Within PBEsol, tetragonal CuCo<sub>2</sub>Mo (I4/mmm, #139) is found to have a calculated density of 10.02 g/cm^3, a mean nearest-neighbor separation of 2.505 Å, an a-axis length of 3.675 Å, a unit-cell edge length c of 6.808 Å and a mean distance d<sub>avg</sub> of the 12 nearest atoms from the Cu site of 2.536 Å.

Within PBEsol, triclinic GaSeS (P1, #1) is found to have an average electron effective mass of 0.23 m_e.

Ta3Ti2W3 (Immm) (-0.8% uniaxial strain along [001]) was studied in HISS, where its density of states within about 0.2 eV of the Fermi energy equals 0.674 states/eV per atom, its total energy per atom referenced to zero strain equals 0.881 meV atom⁻¹ and its longitudinal stress in uniaxial tension (+) or compression (−) equals -1.952 GPa.

cubic IrV (Pm-3m, #221) was studied in r2SCAN+SOC, where its density of states within about 0.2 eV of the Fermi energy equals 1.021 states/eV per atom, its maximum spin magnetic moment on a single atom equals 1.481 Bohr magnetons and its maximum absolute m<sub>orb</sub> over all atomic sites equals 0.053 Bohr magnetons.

trigonal Zn<sub>3</sub>Hg<sub>3</sub>SSe<sub>5</sub> (P3m1, #156) (+2.4% biaxial strain in the (0001) plane) was studied in r²SCAN (remark: doubtful: the gap is so narrow that the bands may be crossed or inverted), where its calculated lowest direct bandgap equals 0.106 eV.

Within PBEsol, tetragonal Al<sub>2</sub>NiIr<sub>2</sub>Ru<sub>3</sub> (P4/mmm, #123) is found to have an E<sub>f</sub> of -0.29 eV/atom.

MgRh4Al3 (Cmmm) was studied in vdW-DF2 (remark: doubtful: it includes the strain energy of another functional's geometry), where its E<sub>f</sub> equals -0.95 eV/atom.

Within r²SCAN, NbSn2 (Fddd) (at 2 GPa) is found to have a maximum first-shell bond length around tin of 3.634 Å and a ΔV/V<sub>0</sub> of -1.822 %.

Within r²SCAN, tetragonal TiCaO<sub>3</sub> (+1.6% uniaxial strain along [100]) (remark: doubtful) is found to have an average electron effective mass of 0.91 m_e.

Te2Se (P63mc) (-1.5% uniaxial strain along [0001]) was studied in rev-vdW-DF2, where its calculated band-gap energy equals 0.22 eV.

Within vdW-DF-C09, monoclinic Ga<sub>3</sub>Ir<sub>2</sub>Mg<sub>2</sub> (C2/m, #12) (remark: doubtful: it includes the strain energy of another functional's geometry) is found to have an E<sub>f</sub> of -0.43 eV/atom.

Within PBEsol, Sc8AsP3Se4 (R-3m) is found to have a density of states within about 0.4 eV of the Fermi energy of 0.383 states/eV per atom.

Within PET-OMat-S (machine-learned potential), trigonal Dy<sub>2</sub>MgS<sub>3</sub> (P-3m1, #164) is found to have a V/N of 20.1 Å^3/atom.

rhombohedral CrKSe<sub>2</sub> (R-3m, #166) was studied in PET-OMat-S (machine-learned potential), where its E<sub>f</sub> equals -0.83 eV/atom.

Within r²SCAN, orthorhombic Cd<sub>4</sub>PbSe<sub>5</sub> (Imm2, #44) (-4.5% uniaxial strain along [001]) is found to have a V/N of 30.6 Å^3/atom.

Within r²SCAN, GaBPAs (Pmm2) is found to have a V/N of 16.8 Å^3/atom.